BaFe$_3$Ga$_3$ (P2$_1$/m, #11) / GGA-PBEsol / modulus of rigidity (G): 38 GPa / E-modulus: 97 GPa
ordered CuI$_{0.5}$Br$_{1.5}$ (001) surface (Imm2, #44) / r²SCAN / surface energy per unit area: 0.03 J/m2
InTaF$_6$ (R$\bar{3}$, #148) / r²SCAN / bulk modulus: 18 GPa
Th$_{13}$O$_{14}$Te$_{12}$ (I4/mmm, #139) / r2SCAN+rVV10 / total magnetic moment per atom: 0.00 Bohr magnetons per atom
MgCoGaO4 (Imma) / r²SCAN / bulk modulus: 198 GPa
CaPtBi (F$\bar{4}$3m, #216) / r2SCAN+rVV10 / mass density: 9.73 g/cm³ / cohesive energy E$_c$: 4.44 eV per atom / N(E$_F$): 0.633 per eV per atom
LiSr3NbO6 (R-3c) / GGA-PBEsol / heat of formation: -2.84 eV per atom
Be$_2$CdGe$_5$As$_2$Te$_2$ (P$\bar{4}$m2, #115) / r2SCAN+rVV10 / mean atomic volume: 23.2 Å^3/atom
K$_2$Nb$_4$Mo$_2$O$_{17}$ (0001) surface (P$\bar{3}$m1, #164), slab: large / the study of adsorption in HSE06+D4 (starting from r2SCAN's structures) / ΔE$_{ads}$(OH) at the HSE06-D4 level: 2.51 eV
Pb2MnO4 (P42/mbc) / r2SCAN+U / heat of formation: -1.56 eV per atom
Ta$_8$InTe (Cmcm, #63) / r2SCAN+rVV10 / mean atomic volume: 19.6 Å^3/atom
Sr$_2$Ga$_3$Ge (111) surface (Fmmm, #69) / RPBE / E$_{ads}$(C) from RPBE: 3.46 eV
Ba$_6$SrO$_7$ (R$\bar{3}$, #148) / HSE / calculated energy band gap: 3.50 eV
half-Heusler MgPtSb (F$\bar{4}$3m, #216) / r2SCAN+rVV10 / total magnetic moment per atom: 0.00 Bohr magnetons per atom
NbVO5 (Pnma), (100) surface / band alignment in G0W0 (on r2SCAN's bands) / quasiparticle ionisation energy (IE) from G_0W_0: 9.45 eV / electron affinity χ of the lowest-energy surface from G_0W_0: 5.93 eV
K$_2$AgBi (Cmcm, #63) / r2SCAN+rVV10 / modulus of rigidity (G): 9 GPa / E-modulus: 24 GPa